Boltzmann equation in PET-MAD (on a structure that the potential relaxed and DFT didn't) run on rhombohedral LaAlO3 in R-3c, temperature: 600 finished: phonon mean-free-path at a normalised accumulated thermal conductivity of 0.5 at 600 K (Peierls–Boltzmann equation, ML interatomic potential) = 2.2 nm